First-principles data

Calculations on one impact of a neutral 50 eV Ar atom on SiO2 α-quartz (0001) with 9.7 geminal Si–OH per nm², following replacement of 6.3 OH per nm² with Cl (perpendicular impact on a slab at 0 K, lateral offsets of 1.52 Å from Cl lying 0.7 Å above the uppermost host atom and 1.33 Å from O lying 2.2 Å below it, depth positive below that atom) with r²SCAN molecular dynamics (remark: one trajectory, not a mean) yield a projectile depth after 0.8 fs of -4.05 Å, a projectile depth after 5 fs of -3.40 Å, a projectile depth after 9.2 fs of -2.75 Å, a projectile depth after 13.4 fs of -2.11 Å, a projectile depth after 17.7 fs of -1.48 Å and a projectile depth after 22.2 fs of -0.87 Å.
Calculations on one impact of a neutral 15 eV Ar atom on initially clean Si(100)-p(2×2) buckled-dimer surface with Cl at a coverage of 10.2 × 10¹⁴ cm⁻² (0° incidence, aimed 0.1 Å from the midpoint of the widest opening between the uppermost atoms, line of flight 0.29 Å from a Cl atom lying 1.1 Å beneath the top and 0.60 Å from a Si atom lying 3.0 Å beneath the top, T_slab = 0 K, depths below the topmost host atom (negative above)) with r²SCAN molecular dynamics (remark: one trajectory, not a mean) yield a projectile depth after 89.6 fs of -0.49 Å, a projectile depth after 128.6 fs of -0.82 Å, a projectile depth after 206.6 fs of -1.67 Å, a projectile depth after 284.6 fs of -2.54 Å, a projectile depth after 323.6 fs of -2.99 Å and a projectile depth after 407.6 fs of -3.99 Å.